zirconium ditelluride (ZrTe2) [C2/m], (010) slab, 5.8 Å thick film
functional: DFT (PBEsol)
E_vac − EF: 4.3 eV

VMnFeAl [F-43m], (110) surface, 4.0 Å film
functional: r2SCAN meta-GGA
remark: doubtful
E_vac − EF: 4.5 eV

Mo4GaGeC2(11-20) surface [P-6m2], 6.2 Å thick film
functional: HSE06 hybrid DFT
E_vac − EF: 4.1 eV

MgSc3In2, (110) surface slab, ~8 Å thick, outermost In replaced by Al
functional: HSE06 hybrid DFT
E_vac − EF: 3.9 eV

C40 vanadium disilicide(11-20) surface, 5.3 Å thick film
functional: rMS-RPBEl
E_vac − EF: 4.2 eV
observed: VSi2 (P6222): work function = 3.2 eV (298 K)

CaHgSn(10-10) surface [P63mc], 16.6 Å thick film
functional: r2SCAN meta-GGA
E_vac − EF: 4.1 eV

La2Pd2Ge [P4/mbm], (101) surface, 10.6 Å film
functional: r2SCAN meta-GGA
E_vac − EF: 2.9 eV

IrRhPd(10-11) surface [P-3m1], 9.2 Å thick film
functional: TM
E_vac − EF: 5.2 eV

LiCeCu2P2, (11-20) surface slab, ~8 Å thick, outermost Ce replaced by Lu
functional: BEEF-vdW
E_vac − EF: 3.9 eV

La8Al2Ge(001) surface [C2/m], 6.7 Å thick film
functional: HISS
E_vac − EF: 3.1 eV

FeIr2(100) surface [C2/m], 9.3 Å thick film
functional: DFT (PBEsol)
remark: not the ground state
E_vac − EF: 5.2 eV

Y2IrSi2(100) surface [P4/mbm], 12.9 Å thick film
functional: HSE06 hybrid DFT
E_vac − EF: 3.4 eV